Calculated properties

CsGeBiCl6 (P312) was studied in PET-OMAD-S (machine-learned potential) (remark: without LO-TO splitting), where its top zone-centre optical mode equals 239 cm⁻¹. La2Sc2HfZrPt4 (C222) was studied in AM05, where its density of states N(E) averaged over approximately E_F ± 0.2 eV equals 0.783 states/eV per atom. CsKAl2Pb2 (P4mm) was studied in r2SCAN, where its density ρ equals 5.077 g/cc, its mean distance to the closest neighbouring atom equals 3.149 Å, its unit-cell edge length a equals 4.698 Å, its c lattice constant equals 9.490 Å and its average Al-site bond length (4 nearest neighbors) equals 2.923 Å. Sr2TiIrO6 (C2/m) was studied in HSE06, where its atomic volume equals 12 Å³ per atom. Tl2Al3P3S3 (Pmm2) was studied in AM05, where its electron effective mass equals 0.21 m_e. Within r²SCAN+rVV10, Pd4AuAgSn4 (Pm) is found to have a density of states N(E) averaged over approximately E_F ± 0.2 eV of 0.320 states/eV per atom. Within MS-PBEl, CoAg2PdIn2 (P3m1) is found to have a density of states N(E) averaged over approximately E_F ± 0.2 eV of 0.294 states/eV per atom, a spin polarization near E_F of -7.87 % and a maximum atom-resolved spin moment of 1.852 μB. Within PBEsol, Sr2Pd3AuBi4 (P-4m2) (remark: without LO-TO splitting) is found to have a top zone-centre optical mode of 167 cm⁻¹. Within r²SCAN-L, SiGe (P-4m2) is found to have a median energy of optical transitions of 3.766 eV. Within PBEsol, YRu (P63/mmc) is found to have a minimum optical phonon frequency ω_min at the Γ point (imaginary modes negative) of 85.00 cm⁻¹. YUO4 (P4/mmm) (+2.4% biaxial strain in the (001) plane) was studied in PBEsol, where its (001) out-of-plane strain equals -1.159 %. Within PBEsol, WAu5 (P-62m) ((0001) plane strained biaxially by +1.2%) is found to have a density of states N(E) averaged over approximately E_F ± 0.2 eV of 0.562 states/eV per atom, a strain energy of 4.356 meV atom⁻¹ and a direction-averaged in-plane stress σ_ip (positive for tension) of 3.543 GPa. NaBaCdSb (F-43m) was studied in RPA@r²SCAN, where its ΔE_f equals -0.6 eV/atom. CdSiAs2 (Cm) was studied in PBEsol, where its atomic volume equals 25 Å³ per atom. Within PET-MAD-S 1.6 (machine-learned potential), KHg2Cl5 (Immm) (remark: without LO-TO splitting) is found to have a top zone-centre optical mode of 254 cm⁻¹. Within r2SCAN, BaLi4As2 (R-3m) (at the lattice parameters of BaLi4Sb2) is found to have an electron effective mass of 0.46 m_e. Within PBEsol, GaAl6NAs6 (Cm) (ε_[100] = +2.4%, uniaxial) is found to have an atomic volume of 21 Å³ per atom. Within PBEsol, HfMnIrSn (F-43m) (remark: without LO-TO splitting) is found to have a top zone-centre optical mode of 227 cm⁻¹. Within PBEsol, IrCu2Ni (I4/mmm) (-2.4% biaxial strain in the (100) plane) is found to have a magnetic moment of 0.2 μ_B/atom. Within HSE06, GaVO4 (Cmcm) (+1.5% uniaxial strain along [100]) is found to have a maximum distance from O to its first-shell neighbors of 2.012 Å and an average lateral strain of -0.565 %. Within M11-L, Ge2C (C2221) is found to have a density of states N(E) averaged over approximately E_F ± 0.4 eV of 0.057 states/eV per atom. Within PBEsol, Cu4LiAl (C2/m) is found to have a minimum optical phonon frequency ω_min at the Γ point (imaginary modes negative) of 123.8 cm⁻¹. δ-VPO5 (ε_[001] = -1%, uniaxial) was studied in r²SCAN+D3(BJ), where its directionally averaged hole effective mass (harmonic mean) equals 4.136 m_e. Within HSE06, Sr3MgFe2O9 (P-3m1) (on the lattice of Ba3MgFe2O9) is found to have a mean distance to the closest neighbouring atom of 2.047 Å and an average Sr-site bond length (12 nearest neighbors) of 2.794 Å. ordered Hf0.5Ti0.5N (Pmmn) was studied in r2SCAN, where its ΔE_f equals -2.0 eV/atom. Within PET-OMat-S (machine-learned potential), LaAu2SbAs (P4/nmm) is found to have a ΔE_f of -0.6 eV/atom. Within HSE06, Sr4Ti3O10 (I4/mmm) (+1.5% shear, axes [110] and [001]) is found to have a calculated E_g^dir of 3.669 eV, a strain energy of 0.819 meV atom⁻¹ and a shear stress of 1.394 GPa. Within TPSS, PbBi2S4 (Cmcm) is found to have a median energy of optical transitions of 3.050 eV. Within LDA, AgAl3Bi2Se2 (P-4m2) is found to have an atomic volume of 27 Å³ per atom. Within HSE06, an ultrathin sheet of WMo2S6 (+3% equibiaxial in-plane strain) is found to have an electron effective mass of 0.29 m_e. WTiMoS6 (P3m1) was studied in LDA (remark: doubtful: it includes the strain energy of another functional's geometry), where its ΔE_f equals -1.2 eV/atom. Within PET-OMat-S (machine-learned potential), Cr5Mo2 (I4/mmm) is found to have a compression modulus of 204 GPa.